According to r2SCAN meta-GGA, Ta4VC5 (space group I4/mmm) has a density of states within about 0.4 eV of the Fermi level of 0.405 states/eV per atom. According to DFT (PBEsol), Ge_Al (site 6 of 10) in Al5Ag (space group P3m1, No. 156) (1 in 40) has a density of states within about 0.4 eV of the Fermi level of 0.380 states/eV per atom. According to r²SCAN+SOC, Sr_Ca in In2AuCa (space group Cmcm, No. 63) (1 in 8) has a density of states within about 0.4 eV of the Fermi level of 0.312 states/eV per atom. At the r²SCAN+rVV10+SOC level, AuPd3Ca2 (space group R-3m, No. 166) shows a density of states within about 0.4 eV of the Fermi level of 0.416 states/eV per atom. According to r2SCAN meta-GGA, neutral V_Ba (site 2 of 2) in Cr2ZrBa3O9 (space group P-3m1, No. 164) (30-atom cell) has a density of states within about 0.4 eV of the Fermi level of 0.354 states/eV per atom, a spin polarisation near the Fermi level of 99.35 %, a net spin moment of the cell of 6 μB and a largest spin moment on one atom of 1.995 μB. According to DFT-LDA, Al_Si in α-iron disilicide (1 in 36) has a density of states within about 0.4 eV of the Fermi level of 0.393 states/eV per atom. At the optB86b-vdW+SOC level, Co5Fe3 (space group I4/mmm, No. 139) shows a density of states within about 0.4 eV of the Fermi level of 1.369 states/eV per atom, a largest spin moment on one atom of 2.445 μB and a largest orbital moment on one atom, in size of 0.077 μB. At the HSE06 hybrid DFT level, La substituting for Y (10-fold site) in Y2NiGe6 (space group Pm) (1 in 8) shows a density of states within about 0.4 eV of the Fermi level of 0.217 states/eV per atom.